r²SCAN predicts that a Ga atom (bonded to 4 O; 3.81 Å from the defect) at an O vacancy holding two H (charge 0; as two H on metals; the missing O was bonded to 3 Ga; nearest metals Ga at 1.7 Å, Ga at 1.9 Å, Ga at 2.0 Å, Ga at 3.2 Å and Zn at 3.2 Å) in amorphous Ga-Zn-O with Ga:Zn = 5:1 (remark: such values missed their lab check; a learned potential made the glass; includes a lasting rearrangement of the glass) has a quadrupole interaction constant C_Q of the ⁷¹Ga nucleus of 16.2 MHz and a η_Q of 0.73.

HSE06 on r2SCAN geometries predicts that a Ga atom (bonded to 4 O; to 5 O without the defect; 2.08 Å from the defect) at an O vacancy (charge +2; the missing O was bonded to 2 In and 1 Ga; nearest metals Ga at 2.1 Å, In at 2.3 Å, In at 2.4 Å, In at 3.4 Å and In at 3.6 Å) in amorphous In-Ga-O with In:Ga = 2:1 (remark: such values missed their lab check; a learned potential made the glass) has a quadrupole interaction constant C_Q of the ⁷¹Ga nucleus of 14.9 MHz.

r²SCAN gives a Ga atom (bonded to 5 O; 3.09 Å from the defect) at interstitial H (charge -1; as a hydroxyl; nearest metals Ga at 2.3 Å, Ga at 2.5 Å, Ga at 2.6 Å, Ga at 2.7 Å and Ga at 2.9 Å) in amorphous In-Ga oxide (In:Ga = 1:5) (remark: such values missed their lab check; a learned potential made the glass; metals trap two of the electrons, and in HSE06 such forms are almost never as stable as charge +1; includes a lasting rearrangement of the glass) a quadrupole interaction constant C_Q of the ⁷¹Ga nucleus of -18.6 MHz and a η_Q of 0.77.

LAK on r2SCAN geometries gives a Ga atom (bonded to 4 O; 3.23 Å from the defect) at an O vacancy (charge +2; the missing O was bonded to 2 Ga and 1 Zn; nearest metals Ga at 2.0 Å, Zn at 2.1 Å, Zn at 2.7 Å, Ga at 3.2 Å and Ga at 3.2 Å) in amorphous oxide with a metal composition of In:Ga:Zn = 2:3:1 (remark: such values missed their lab check; a learned potential made the glass; includes a lasting rearrangement of the glass) a quadrupole interaction constant C_Q of the ⁷¹Ga nucleus of 20.6 MHz.

r²SCAN gives a Ga atom (bonded to 4 O; 2.90 Å from the defect) at an O vacancy holding one H (charge +1; as H on metal; the missing O was bonded to 1 In and 2 Ga; nearest metals Ga at 1.9 Å, In at 2.2 Å, Ga at 2.3 Å, Ga at 3.1 Å and Ga at 3.7 Å) in amorphous In-Ga-O with In:Ga = 1:2 (remark: such values missed their lab check; a learned potential made the glass) a quadrupole interaction constant C_Q of the ⁷¹Ga nucleus of -6.7 MHz and a η_Q of 0.88.

LAK on r2SCAN geometries predicts that a Ga atom (bonded to 4 O at 1.84 to 1.96 Å) in amorphous oxide with a metal composition of In:Ga:Zn = 3:2:1 (defect-free, melt-quenched sample 6) (remark: such values missed their lab check; a learned potential made the glass) has a quadrupole interaction constant C_Q of the ⁷¹Ga nucleus of -21.1 MHz.

HSE06 on r2SCAN geometries predicts that a Ga atom (bonded to 4 O; to 5 O without the defect; 2.28 Å from the defect) at an O vacancy (charge +2; the missing O was bonded to 1 In, 2 Ga and 1 Zn; nearest metals In at 2.2 Å, Ga at 2.3 Å, Ga at 2.3 Å, Zn at 2.4 Å and Ga at 3.2 Å) in amorphous oxide with a metal composition of In:Ga:Zn = 1:2:1 (remark: such values missed their lab check; a learned potential made the glass; includes a lasting rearrangement of the glass) has a quadrupole interaction constant C_Q of the ⁷¹Ga nucleus of -10.4 MHz.

r²SCAN predicts that a Ga atom (bonded to 4 O; 3.25 Å from the defect) at an O vacancy holding two H (charge +2; as one H on metal and a hydroxyl; the missing O was bonded to 3 Ga; nearest metals Ga at 1.8 Å, Ga at 1.8 Å, Ga at 2.3 Å, Ga at 2.9 Å and Ga at 3.3 Å) in amorphous Ga2O3 (remark: such values missed their lab check; a learned potential made the glass) has a quadrupole interaction constant C_Q of the ⁷¹Ga nucleus of -13.4 MHz and a η_Q of 0.62.

LAK on r2SCAN geometries predicts that a Ga atom (bonded to 4 O at 1.79 to 1.91 Å) (the higher in coupling of 2 such) in amorphous Ga-Zn-O with Ga:Zn = 2:1 (defect-free, melt-quenched sample 7) (remark: such values missed their lab check; a learned potential made the glass) has a quadrupole interaction constant C_Q of the ⁷¹Ga nucleus of 19.3 MHz.

LAK on r2SCAN geometries gives a Ga atom (bonded to 4 O; 3.22 Å from the defect) at an O vacancy holding two H (charge 0; as two H on metals; the missing O was bonded to 2 In, 1 Ga and 1 Zn; nearest metals In at 2.0 Å, Ga at 2.3 Å, Zn at 2.6 Å, In at 2.6 Å and Zn at 3.5 Å) in amorphous InGaZnO4 of low density (4.75 g/cm³) (remark: such values missed their lab check; a learned potential made the glass; includes a lasting rearrangement of the glass) a quadrupole interaction constant C_Q of the ⁷¹Ga nucleus of 19.8 MHz.

HSE06 on r2SCAN geometries gives a Ga atom (bonded to 4 O; 3.77 Å from the defect) at an O vacancy holding two H (charge 0; as two H on metals; the missing O was bonded to 4 Zn; nearest metals Zn at 1.8 Å, Zn at 2.1 Å, Zn at 2.4 Å, Zn at 2.8 Å and Ga at 3.4 Å) in amorphous In-Ga-Zn oxide (In:Ga:Zn = 1:3:6) (remark: such values missed their lab check; a learned potential made the glass) a quadrupole interaction constant C_Q of the ⁷¹Ga nucleus of 16.6 MHz.

LAK on r2SCAN geometries predicts that a Ga atom (bonded to 4 O; 3.25 Å from the defect) at interstitial H (charge -1; as H on metal; nearest metals Zn at 1.6 Å, Zn at 1.7 Å, Ga at 2.8 Å, Ga at 3.3 Å and Zn at 3.4 Å) in amorphous Ga-Zn-O with Ga:Zn = 1:1 (remark: such values missed their lab check; a learned potential made the glass; usually not the lowest form at this charge; includes a lasting rearrangement of the glass) has a quadrupole interaction constant C_Q of the ⁷¹Ga nucleus of 12.6 MHz.

LAK on r2SCAN geometries predicts that a Ga atom (bonded to 4 O; 3.56 Å from the defect) at an O vacancy with one H 2.5 Å away (charge +1; as H on metal; the missing O was bonded to 3 Ga; the metals nearest to the vacant site are Ga at 1.8 Å, Ga at 2.2 Å, Ga at 2.3 Å, Zn at 2.8 Å and Ga at 3.1 Å) in amorphous oxide with a metal composition of In:Ga:Zn = 1:4:1 (remark: such values missed their lab check; a learned potential made the glass; the sign means little, as η is near 1) has a quadrupole interaction constant C_Q of the ⁷¹Ga nucleus of -14.3 MHz.

LAK on r2SCAN geometries gives a Ga atom (with a share of the trapped electrons; neighbours O at 1.88, 1.91 and 1.92 Å; nearest metal Zn at 2.58 Å; 1.63 Å from the defect) at an O vacancy with one H 2.2 Å away (charge -1; as H on metal; the missing O was bonded to 2 Ga and 1 Zn; the metals nearest to the vacant site are Ga at 1.6 Å, Zn at 1.7 Å, Ga at 2.7 Å, Zn at 3.1 Å and Zn at 3.2 Å) in amorphous In-Ga-Zn oxide (In:Ga:Zn = 1:1:2) (remark: such values missed their lab check; a learned potential made the glass; metals trap two of the electrons, and in HSE06 such forms are almost never as stable as charge +1; includes a lasting rearrangement of the glass) a quadrupole interaction constant C_Q of the ⁷¹Ga nucleus of -21.1 MHz and a η_Q of 0.50.

r²SCAN predicts that a Ga atom (bonded to 4 O; 3.98 Å from the defect) (the higher in coupling of 2 such) at an O vacancy (charge 0; the missing O was bonded to 1 In and 2 Ga; nearest metals Ga at 1.5 Å, Ga at 1.7 Å, In at 2.3 Å, In at 3.5 Å and In at 3.6 Å) in amorphous In-Ga-O with In:Ga = 1:1 (remark: such values missed their lab check; a learned potential made the glass) has a quadrupole interaction constant C_Q of the ⁷¹Ga nucleus of 21.4 MHz and a η_Q of 0.53.

r²SCAN predicts that a Ga atom (bonded to 5 O; to 4 O without the defect; 3.39 Å from the defect) at an O vacancy holding one H (charge +1; as H on metal; the missing O was bonded to 2 Ga and 1 Zn; nearest metals Ga at 1.7 Å, Zn at 2.0 Å, Ga at 2.9 Å, Zn at 3.1 Å and Ga at 3.4 Å) in amorphous Ga-Zn-O with Ga:Zn = 1:5 (remark: such values missed their lab check; a learned potential made the glass) has a quadrupole interaction constant C_Q of the ⁷¹Ga nucleus of -23.1 MHz and a η_Q of 0.46.